DFT results

Experimentally, GaSb (F-43m) has a band gap of 0.7 eV (ZnS type, 298 K).
Task: estimate the QSGW result for zincblende gallium(III) antimonide.
Answer: minimum vertical gap E_g,dir in qsGW 0.99 eV

Task: estimate the QSGW result for osmium disilicide (OsSi2) [Cmce].
Answer: minimum vertical gap E_g,dir in qsGW 1.58 eV